monoclinic KAgTiF7 (space group P2_1) / r2SCAN+U / net magnetization: 0.00 μB/atom
tetragonal CsIr2P2 (space group I4/mmm) / r2SCAN / mean atomic volume: 22.5 A^3/atom
orthorhombic TaVC (space group Pca2_1) / r2SCAN / net magnetization: 0.00 μB/atom
monoclinic BaAl2SiS6 (space group Cc) / r2SCAN+rVV10 / mean atomic volume: 22.5 A^3/atom
Li2MgS2 (space group P3m1) / HSE06 / theoretical Eg: 4.21 eV
orthorhombic NiMn(BO3)F (space group Pna2_1) / r2SCAN+U / largest altermagnetic splitting between spin-up and spin-down bands: 0.05 eV / mean altermagnetic band splitting: 0.010 eV / energy by which the lowest altermagnetic ordering is favored over its best non-AM competitor: 3.6 meV per magnetic atom
RaTcI6 (space group R-3m) / r2SCAN+rVV10 / largest local moment: 2.28 μB / magnetic polarization J: 0.00 T / ferromagnetic stabilization energy relative to the lowest competing magnetic order: -18 meV per magnetic atom
monoclinic SO3 (space group P2_1/c) / r2SCAN+rVV10 / bulk modulus B: 17 GPa